DFT results

When the third transition state in the aqueous cleavage of the Si-Ge bond of SiH2(GeH3)-GeH3 (a cluster model of SiGe) by water (3 further explicit waters, in pure water, associative path; at this point: 2 H transfers) is calculated with ωB97M-V/SMD//B3LYP-D4, the intrinsic atomic orbital partial charge on the central silicon atom is 0.89 e and the intrinsic atomic orbital (IAO) charge of the departing germanium is -0.12 e.
We ran ωB97M-V/SMD//B3LYP-D4 on the second intermediate in the aqueous cleavage of the Si-C bond of Si(CH3)2(OH)-CH3 (a cluster model of a low-k organosilicate) by acid hydrolysis with H3O⁺ (3 further explicit waters, etchant at 1 mol/L, dissociative path; at this point: with the bond broken and nothing in its place) and found that its intrinsic atomic orbital partial charge on the central silicon atom is 1.70 e and its intrinsic atomic orbital (IAO) charge of the departing carbon is -0.67 e.
We ran ωB97M-V/SMD//B3LYP-D4 on the second intermediate in the aqueous cleavage of the Si-Ge bond of SiH(GeH3)2-GeH3 (a cluster model of SiGe) by water (3 further explicit waters, in pure water, associative path; at this point: with the bond broken and a new group on the center) and found that its intrinsic atomic orbital partial charge on the central silicon atom is 0.73 e, its intrinsic atomic orbital (IAO) charge of the departing germanium is -0.34 e and its Wiberg bond order of the new Si–O bond is 0.73.
When the third transition state in the aqueous cleavage of the Si-Ge bond of SiH2(OH)-GeH3 (a cluster model of SiGe) by HF (3 further explicit waters, etchant at 1 mol/L, associative path; at this point: 2 H transfers) is calculated with ωB97M-V/SMD//B3LYP-D4, the intrinsic atomic orbital partial charge on the central silicon atom is 1.42 e and the intrinsic atomic orbital (IAO) charge of the departing germanium is -0.14 e.
We ran ωB97M-V/SMD//B3LYP-D4 on the second transition state in the aqueous cleavage of the Si-C bond of Si(CH3)2(OH)-CH3 (a cluster model of a low-k organosilicate) by HF (3 further explicit waters, etchant at 1 mol/L, dissociative path; at this point: Si-F forms) and found that its intrinsic atomic orbital partial charge on the central silicon atom is 1.74 e and its intrinsic atomic orbital (IAO) charge of the departing carbon is -0.67 e.
We ran ωB97M-V/SMD//B3LYP-D4 on the second intermediate in the aqueous cleavage of the Si-H bond of SiH(SiH3)2-H (a cluster model of silicon) by OH⁻ (2 further explicit waters, etchant at 1 mol/L, associative path; at this point: with the bond broken and a new group on the center) and found that its intrinsic atomic orbital partial charge on the central silicon atom is 0.70 e, its intrinsic atomic orbital (IAO) charge of the departing hydrogen is -0.51 e and its Wiberg bond order of the new Si–O bond is 0.79.
When the second transition state in the aqueous cleavage of the Si-Si bond of Si(BH3⁻)(SiH3)(OH)-SiH3 (a cluster model of silicon with boron) by HF2⁻ (3 further explicit waters, etchant at 1 mol/L, direct path with no adduct; at this point: 3 H transfers) is calculated with ωB97M-V/SMD//B3LYP-D4 (remark: continuum solvation is poor at so high a charge), the intrinsic atomic orbital partial charge on the central silicon atom is 1.23 e and the intrinsic atomic orbital (IAO) charge of the departing silicon is -0.03 e.
When the third transition state in the aqueous cleavage of the Si-As bond of Si(OH)3-AsH2 (a cluster model of arsenic-doped silicon) by F⁻ (3 further explicit waters, etchant at 1 mol/L, associative path; at this point: H transfer) is calculated with ωB97M-V/SMD//B3LYP-D4, the intrinsic atomic orbital partial charge on the central silicon atom is 1.97 e and the intrinsic atomic orbital (IAO) charge of the departing arsenic is -0.44 e.
We ran ωB97M-V/SMD//B3LYP-D4 on the third intermediate in the aqueous cleavage of the Si-Si bond of SiH2(OH)-SiF3 (a cluster model of silicon) by F⁻ (3 further explicit waters, etchant at 1 mol/L, associative path; at this point: with the bond broken and a new group on the center) and found that its intrinsic atomic orbital partial charge on the central silicon atom is 1.41 e, its intrinsic atomic orbital (IAO) charge of the departing silicon is 0.96 e and its Wiberg bond order of the new Si–F bond is 0.52.
We ran ωB97M-V/SMD//B3LYP-D4 on the second intermediate in the aqueous cleavage of the Si-Ge bond of Si(OSiH3)2(GeH3)-GeH3 (a cluster model of SiGe under its native oxide) by F⁻ (3 further explicit waters, etchant at 1 mol/L, associative path; at this point: with the bond broken and a new group on the center) and found that its intrinsic atomic orbital partial charge on the central silicon atom is 1.59 e, its intrinsic atomic orbital (IAO) charge of the departing germanium is -0.39 e and its Wiberg bond order of the new Si–F bond is 0.61.
When the fifth transition state in the aqueous cleavage of the Si-Ge bond of SiF3-GeH3 (a cluster model of SiGe) by OH⁻ (3 further explicit waters, etchant at 1 mol/L, associative path; at this point: H transfer) is calculated with ωB97M-V/SMD//B3LYP-D4, the intrinsic atomic orbital partial charge on the central silicon atom is 2.02 e and the intrinsic atomic orbital (IAO) charge of the departing germanium is -0.18 e.
We ran ωB97M-V/SMD//B3LYP-D4 on the third intermediate in the aqueous cleavage of the Si-Ge bond of SiH(GeH3)F-GeH3 (a cluster model of SiGe) by F⁻ (3 further explicit waters, etchant at 1 mol/L, associative path; at this point: with the bond broken and a new group on the center) and found that its intrinsic atomic orbital partial charge on the central silicon atom is 1.35 e, its intrinsic atomic orbital (IAO) charge of the departing germanium is -0.39 e and its Wiberg bond order of the new Si–O bond is 0.35.
When the second intermediate in the aqueous cleavage of the Si-Ge bond of Si(GeH3)2F-GeH3 (a cluster model of SiGe) by F⁻ (3 further explicit waters, etchant at 1 mol/L, associative path; at this point: with the bond broken and a new group on the center) is calculated with ωB97M-V/SMD//B3LYP-D4, the intrinsic atomic orbital partial charge on the central silicon atom is 1.20 e and the intrinsic atomic orbital (IAO) charge of the departing germanium is -0.39 e.
We ran ωB97M-V/SMD//B3LYP-D4 on the third transition state for cleavage of the Si–Sn bond in the SiGeSn cluster model SiH3-SnH3 by OH⁻ in aqueous solution (3 further explicit waters, etchant at 1 mol/L, associative path; at this point: H transfer) and found that its intrinsic atomic orbital partial charge on the central silicon atom is 1.01 e and its intrinsic atomic orbital (IAO) charge of the departing tin is 0.23 e.
We ran ωB97M-V/SMD//B3LYP-D4 on the second intermediate in the aqueous cleavage of the Si-C bond of Si(OH)3-CH(SiH3)2 (a cluster model of SiC or SiCO) by acid hydrolysis with H3O⁺ (3 further explicit waters, etchant at 1 mol/L, dissociative path; at this point: with the bond broken and nothing in its place) and found that its intrinsic atomic orbital partial charge on the central silicon atom is 1.91 e and its intrinsic atomic orbital (IAO) charge of the departing carbon is -1.09 e.
When the third transition state in the aqueous cleavage of the Si-Ge bond of SiH2(OH)-Ge(SiH3)3 (a cluster model of SiGe) by water (3 further explicit waters, in pure water, associative path; at this point: H transfer) is calculated with ωB97M-V/SMD//B3LYP-D4, the intrinsic atomic orbital partial charge on the central silicon atom is 1.39 e and the intrinsic atomic orbital (IAO) charge of the departing germanium is -0.43 e.
When the second intermediate in the aqueous cleavage of the Si-Si bond of SiH2(OH)-SiH2SiH3 (a cluster model of silicon) by F⁻ (3 further explicit waters, etchant at 1 mol/L, associative path; at this point: with the bond broken and a new group on the center) is calculated with ωB97M-V/SMD//B3LYP-D4, the intrinsic atomic orbital partial charge on the central silicon atom is 1.44 e, the intrinsic atomic orbital (IAO) charge of the departing silicon is -0.37 e and the Wiberg bond order of the new Si–F bond is 0.60.
When the second transition state in the aqueous cleavage of the Si-Si bond of SiH(OH)-Si on an edge of a ten-atom cage cut from silicon and capped with H, as on a (100) face (a cluster model of silicon) by water (3 further explicit waters, in pure water, direct path with no adduct; at this point: 2 H transfers) is calculated with ωB97M-V/SMD//B3LYP-D4, the intrinsic atomic orbital partial charge on the central silicon atom is 1.23 e and the intrinsic atomic orbital (IAO) charge of the departing silicon is -0.20 e.
We ran ωB97M-V/SMD//B3LYP-D4 on the third transition state in the aqueous cleavage of the Si-Si bond of Si(SiH3)(CH3)(OH)-SiH3 (a cluster model of silicon with carbon) by F⁻ (3 further explicit waters, etchant at 1 mol/L, associative path; at this point: H transfer) and found that its intrinsic atomic orbital partial charge on the central silicon atom is 1.44 e and its intrinsic atomic orbital (IAO) charge of the departing silicon is -0.05 e.
When the third transition state in the aqueous cleavage of the Si-Si bond of SiF2-Si on an edge of a ten-atom cage cut from silicon and capped with H, as on a (100) face (a cluster model of silicon) by HF2⁻ (3 further explicit waters, etchant at 1 mol/L, associative path; at this point: H transfer) is calculated with ωB97M-V/SMD//B3LYP-D4, the intrinsic atomic orbital partial charge on the central silicon atom is 1.66 e and the intrinsic atomic orbital (IAO) charge of the departing silicon is -0.14 e.
When the third transition state in the aqueous cleavage of the Si-Si bond of SiH2(OH)-SiF3 (a cluster model of silicon) by OH⁻ (3 further explicit waters, etchant at 1 mol/L, associative path; at this point: 2 Si-O bonds form and H transfer) is calculated with ωB97M-V/SMD//B3LYP-D4, the intrinsic atomic orbital partial charge on the central silicon atom is 1.35 e, the intrinsic atomic orbital (IAO) charge of the departing silicon is 1.41 e and the bond order (Wiberg) of the nascent Si–O bond is 0.46.
We ran ωB97M-V/SMD//B3LYP-D4 on the intermediate in the aqueous cleavage of the Si-Si bond of Si(OH)-Si across the dimer of a nine-atom cage cut from Si(100) and capped with H (a cluster model of silicon) by water (3 further explicit waters, in pure water, direct path with no adduct; at this point: with the bond broken and a new group on the center) and found that its intrinsic atomic orbital partial charge on the central silicon atom is 1.06 e and its intrinsic atomic orbital (IAO) charge of the departing silicon is -0.39 e.
We ran ωB97M-V/SMD//B3LYP-D4 on the intermediate in the aqueous cleavage of the Si-C bond of Si(CH3)2(OH)-CH3 (a cluster model of a low-k organosilicate) by water (3 further explicit waters, in pure water, dissociative path; at this point: with the bond broken and nothing in its place) and found that its intrinsic atomic orbital partial charge on the central silicon atom is 1.68 e and its intrinsic atomic orbital (IAO) charge of the departing carbon is -0.69 e.
When the third transition state in the aqueous cleavage of the Si-Si bond of Si(OH)3-SiH3 (a cluster model of silicon) by OH⁻ (1 further explicit water, etchant at 1 mol/L, associative path; at this point: H transfer) is calculated with ωB97M-V/SMD//B3LYP-D4, the intrinsic atomic orbital partial charge on the central silicon atom is 1.90 e and the intrinsic atomic orbital (IAO) charge of the departing silicon is 0.01 e.